We ran optPBE-vdW on Br3 Ca1 P1 Zn2 (space group Pm, no. 6) (remark: doubtful: it relaxed to a cell whose proportions differ from the given one's by over 8%) and found that its calculated E_g^dir is 1.790 eV.
We ran BEEF-vdW on LaYSc2Sb2 (space group Imma) and found that its volume is 27.3 Å³/atom.
We ran DFT (PBEsol) on Co2NiGe2 (space group R3m) (+1.6% uniaxial strain along [11-20]) and found that its wavenumber of the lowest-lying optical phonon at the Brillouin zone centre (negative if imaginary) is 134.6 cm-1.
We ran PET-OMat-S (machine-learned potential) on NiTa7 (space group P4/mmm) and found that its G_Hill is 45.53 GPa, its E_VRH is 126.6 GPa, its C11 is 253.9 GPa, its C12 is 164.7 GPa, its C13 is 159.7 GPa and its C33 is 248.2 GPa.
When Au3 Ba2 (space group R-3m, no. 166) is calculated with MACE-MPA-0 (machine-learned potential), the bulk modulus is 32 GPa.
We ran optB88-vdW on CdI2-type HfSe2 (at 1 GPa) and found that its calculated energy gap is 0.47 eV. In the lab, HfSe2 (P-3m1) shows a band gap of 1.13 eV (n-type).
We ran r2SCAN+rVV10 on InGaTe2S (space group Cm) and found that its ΔH_f is -0.48 eV/atom.
We ran BLYP on ordered Si0.5Ge1.5N2O (space group P1, no. 1) (remark: doubtful: it includes the strain energy of another functional's geometry) and found that its ΔH_f is -0.67 eV/atom.
We ran EAM (force field) on Ni1 Ti1 Zr2 (space group P4/mmm, no. 123) and found that its G_Hill is 42.42 GPa, its E_VRH is 113.5 GPa, its C11 is 152.4 GPa, its C12 is 87.06 GPa, its C13 is 107.1 GPa and its C33 is 140.3 GPa.
We ran HSE06 hybrid DFT on Cu1 In1 Sn2 (space group P4/mmm, no. 123) (on the lattice of Ag2CuIn) and found that its density of states within about 0.2 eV of the Fermi energy is 0.349 states/eV per atom.
When AlB2N3 (space group Cm) (+1% biaxial strain in the (001) plane) is calculated with r2SCAN+rVV10, the calculated energy gap is 3.28 eV.
When Bi1 Li1 S2 (space group R-3m, no. 166) (-0.75% biaxial strain in the (0001) plane) is calculated with r2SCAN meta-GGA, the ΔE vs. the undeformed cell is 0.936 meV atom⁻¹ and the average in-plane stress (tensile positive) is -0.883 GPa.
When Nb5 Pd1 (space group Cmmm, no. 65) (+1% biaxial strain in the (010) plane) is calculated with r2SCAN+D3(BJ), the calculated energy gap is 0.00 eV.
When As2 Cd1 Cu1 Hg1 O8 (space group P1, no. 1) is calculated with SevenNet-l3i5 (machine-learned potential), the bulk modulus is 50 GPa.
We ran DD-r2SCANH+SOC on Cl6 Cs2 In1 Li1 (space group P-3m1, no. 164) (+1.5% uniaxial strain along [1-100], other dimensions held) and found that its calculated E_g^dir is 7.190 eV.
When In1 Li3 (space group Fm-3m, no. 225) (at 3 GPa) is calculated with HSE06 hybrid DFT, the wavenumber of the lowest-lying optical phonon at the Brillouin zone centre (negative if imaginary) is 230.6 cm-1.